First-principles data

| Crystal | System | Theory | Remark | Result |
|---|---|---|---|---|
| gaseous CrCl | name: chromium monochloride | CCSD(T)//ωB97X-D3(BJ) | not checked against measurements | IP_vert 8.30 eV; adiabatic ionisation potential (AIP) 8.20 eV; vertical first electron affinity 1.05 eV |
| dissociation of gaseous GaF(OH) into GaF and OH | - | B2GP-PLYP-D3(BJ)//ωB97X-D3(BJ) | not checked against measurements | bond cleavage energy at 0 K 1.93 eV |
| gaseous CI3 | name: triiodomethyl radical | ωB97M-V without VV10//ωB97X-D3(BJ) | - | permanent dipole moment 0.11 D |
| fcc copper (111) surface beneath a thin melt-quenched layer of Al2O3 | layer coverage 51 nm⁻², mean over 2 configurations, surface supercell area 89 Å² | r²SCAN | a learned potential made the layer | d_Cu-Al (mean, added atom–substrate bonds) 2.75 angstrom; d_Cu-O (mean, added atom–substrate bonds) 2.08 angstrom |
| 4H-SiC | B(Si) defect, 4H polytype, charge 0, spin 1/2, on the hexagonal site of Si, about Cs symmetry, nucleus: B with 3 C at 1.65 to 1.66 Å, part of the defect, 2.41 Å from the atom with the most spin | HSE | - | ¹¹B quadrupolar coupling constant CQ 3.81 MHz; electric field gradient asymmetry parameter 0.01; Voronoi spin population of the atom 0.026 electrons; atomic s spin population ρs (PAW sphere) -0.001 electrons; integrated p spin density inside the atomic PAW sphere 0.003 electrons |
| wurtzite Al0.67Sc0.33N with Si on 12.5% of the cation sites and compensating vacancies on 4.17% of the cation sites | stress-free, one quasi-random Al24Sc16Si6N48 cell, uniform polarization reversal through the layered hexagonal structure | r²SCAN | not checked against measurements | ΔEsw (switching barrier) 137.1 meV per formula unit; energy of the switched state relative to the initial state, with the dopant sites unchanged -2.1 meV per formula unit; ½ΔP on switching, c-axis component 110.6 μC cm⁻² |
| gas-phase dissociation MoMeCl2 → MoMeCl + Cl | - | r2SCAN-D4//ωB97X-D3(BJ) | not checked against measurements | bond cleavage energy at 0 K 4.12 eV |
| gas-phase dissociative electron attachment e⁻ + ZrCl3(OtBu) → ZrCl2(OtBu) + Cl⁻ | - | r2SCAN-D4//ωB97X-D3(BJ) | not checked against measurements | thermodynamic threshold energy at 0 K 1.48 eV |